Calculated properties

According to EAM (force field), the tetragonal FeCu (110) surface (space group P4/mmm, tetragonal) (5.2 Å thick layer) has a surface energy of 1.53 J/m^2.
According to PET-OMat-S (machine-learned potential), the orthorhombic Rb2PdTe2 (100) surface (space group Immm, orthorhombic) (6.0 Å thick layer) has a surface energy of 0.42 J/m^2.